First-principles data

## TlMgRuF6 in Cm
r2SCAN shifted to the HSE06 gap results
computed onset above band gap: 0.01 eV
onset of direct absorption at 10 per μm: 2.95 eV
direct absorption at 589 nm: 0.00 per μm
efficiency of an ideal solar cell 0.5 μm thick by direct absorption: 5.1 %

## ReP3 in Pnma
r2SCAN shifted to the HSE06 gap results
computed onset above band gap: 0.03 eV
onset of direct absorption at 10 per μm: 1.08 eV
direct absorption at 589 nm: 24 per μm
efficiency of an ideal solar cell 0.5 μm thick by direct absorption: 16.5 %

## Y3RuO6 in R-3
r2SCAN shifted to the HSE06 gap results
computed onset above band gap: 0.18 eV
onset of direct absorption at 10 per μm: 4.52 eV
direct absorption at 589 nm: 0.00 per μm
efficiency of an ideal solar cell 0.5 μm thick by direct absorption: 11.0 %

## LiCu2PSe4 in I-42m
r2SCAN shifted to the HSE06 gap results
computed onset above band gap: 0.06 eV
onset of direct absorption at 10 per μm: 2.33 eV
direct absorption at 589 nm: 4.5 per μm
efficiency of an ideal solar cell 0.5 μm thick by direct absorption: 23.0 %